Computed values

r²SCANh run on CuCo2FeS4 [C2] finished: calculated minimum direct energy gap = 1.46 eV, ρ = 4.11 g/cm^3
PBE run on intermetallic SrIn₄ [C2/m] finished: magnetic moment per atom = 0.00 μ_B/atom
r2SCAN run on Mn3Ni2PdAs3 [I-4m2] finished: shear modulus G = 36 GPa, elastic modulus = 98 GPa
r²SCAN+rVV10 run on Si₂O₃ClF [Pc] finished: magnetic moment per atom = 0.00 μ_B/atom